Crystal  Symmetry  System  Functional  Volume [Å3/atom]
O2 Ti3 V1 Zr2  Imm2, no. 44  uniaxially strained by -3.6% along [010]  HSE12s  14
CaCdAsH  P63mc  -  r2SCAN  20